DFT results

| Formula | Symmetry | Theory | Volume [Å³/atom] |
|---|---|---|---|
| Gd₂NBi | P4/nmm, tetragonal | DFT-PBEsol | 23.3 |
| Cs₃RbS₂ (cesium rubidium sulfide) | P4̄m2, tetragonal | optB88-vdW | 42.9 |
| Mg₃Pb₃Se₅Te | P3m1, trigonal | DFT-r2SCAN | 32.9 |
| In4Se3S2 | C2/m | PET-OMat-S (machine-learned potential) | 25.7 |